DFT results

DFT-r2SCAN gives MAB phase manganese aluminium boride (transition: Néel) a magnetic disordering energy of 141 meV per spin, a local magnetic moment size in the magnetically disordered state relative to the ordered state of 91 % and a pressure change ΔP induced by magnetic disorder of -1.6 GPa.

DFT-r2SCAN gives TaMn₂ Laves phase (transition: Néel) a magnetic disordering energy of 110 meV per spin, a local magnetic moment size in the magnetically disordered state relative to the ordered state of 93 % and a pressure change ΔP induced by magnetic disorder of -2.7 GPa.